Calculated properties

We ran r2SCAN+U on La2VO5 in P21/c and found that its volume is 15.1 Å³/atom.
When Cu3Pt2Co3 in P4mm, #99 is calculated with DFT (r2SCAN), the volume is 12.4 Å³/atom.
When Sc3MgSi in P4/nmm is calculated with DFT (r2SCAN), the volume is 21.4 Å³/atom.
When MoMg2Se3 in P1, #1 is calculated with r2SCAN+rVV10, the volume is 20.4 Å³/atom.
When Zr3O7 in P-1, #2 is calculated with r2SCAN+rVV10, the volume is 12.2 Å³/atom.
When Sn2InAs in Pmmn, #59 is calculated with r2SCAN+rVV10, the volume is 31.7 Å³/atom.
When ZnAg4S3 in Pca2_1, #29 is calculated with r2SCAN+rVV10, the volume is 19.2 Å³/atom.
We ran DFT (r2SCAN) on ZnCu2V in P4/mmm, #123 and found that its volume is 12.6 Å³/atom.
We ran DFT (r2SCAN) on Rh2Y3Ge in P2_1/m, #11 and found that its volume is 21.9 Å³/atom.
When Sn2O in C2, #5 is calculated with r2SCAN+rVV10, the volume is 23.4 Å³/atom.
We ran DFT (r2SCAN) on Mo4YN5 in P2/c, #13 and found that its volume is 12.1 Å³/atom.
We ran DFT (r2SCAN) on Th3P4-type Ti3N4 and found that its volume is 9.1 Å³/atom.